Calculated properties

[r²SCAN] ordered CuS0.5Te0.5 (110) (space group I-42d, no. 122), film thickness 7.7 Å: density of states within about 0.2 eV of the Fermi energy = 0.499 states/eV per atom
[PET-OMat-S (machine-learned potential)] Mg5PdCu4 (space group P4/mmm, no. 123): modulus of rigidity (Hill average) = 32.46 GPa, E_VRH = 84.54 GPa, elastic stiffness c11 = 88.51 GPa, elastic stiffness c12 = 63.04 GPa, elastic stiffness c13 = 61.81 GPa, elastic stiffness c33 = 90.91 GPa
[WC] BaMg2Ga6 (space group Immm), K substituting for Ba, 1 in 4: density of states within about 0.4 eV of the Fermi energy = 0.330 states/eV per atom
[HSE06] TiMo3Se8 (space group Pmm2, no. 25): density of states within about 0.4 eV of the Fermi energy = 0.215 states/eV per atom
[r²SCAN] BaMgAu2Zn2 (10-10) (space group P-3m1, no. 164), film thickness 15.6 Å: surface energy γ = 0.98 J/m^2
[r²SCAN+SOC] CaLaSe2 (space group I41/amd, no. 141): density of states within about 0.4 eV of the Fermi energy = 0.385 states/eV per atom
[PBEsol] Mg2Ga (space group P-62m, no. 189), lithium at the magnesium position (Li_Mg) (next to 6 Ga and 6 Mg), substituted fraction x = 1/24: substitution energy E_sub = -0.35 eV
[PBEsol] CoCuInBi (110) (space group Pmc21, no. 26), film thickness 6.4 Å: theoretical bandgap energy = 0.00 eV
[HSE06] NaPSe3 (space group P-1, no. 2), neutral selenium vacancy (V_Se) (site 2 of 3), 30-site supercell, all Δμ = 0 relative to the elemental phases (remark: doubtful: it includes the strain energy of another functional's geometry): formation energy = 0.60 eV
[HSE06] CaTlTeI, S substituting for I in a sheet, 1 in 9 (remark: doubtful): VBM depth below vacuum = 6.39 eV
[HSE12] Nb2W8Mo (space group C2/m): theoretical bandgap energy = 0.00 eV
[PBEsol+DMFT] BaPdSi3 (100) (space group I4mm, no. 107), film thickness 6.6 Å: largest local d moment surviving at long times in the paramagnet = 0.000 μ_B, max. instantaneous d moment = 0.691 μ_B, quasiparticle mass enhancement factor m*/m_b = 1.002
[PET-OMat-S (machine-learned potential)] Hf2TiSe4Te2 (space group Cm, no. 8), isolated sheet, thickness 1 layer (remark: doubtful: it includes the strain energy of another functional's geometry): E_f = -1.10 eV atom⁻¹
[r²SCAN] hafnium pentatelluride (space group Cmcm, no. 63), scandium at the hafnium position (Sc_Hf), substituted fraction x = 1/6 (remark: doubtful: it includes the strain energy of another functional's geometry): substitution energy E_sub = -0.44 eV
[LDA] ScPdAuZn (110) (space group F-43m, no. 216), film thickness 6.8 Å: E_vac − E_F = 3.91 eV
[r²SCAN] ScRh4Ga3 (space group R-3m), Pd substituting for Rh (8-fold site), 1 in 16: density of states within about 0.4 eV of the Fermi energy = 0.358 states/eV per atom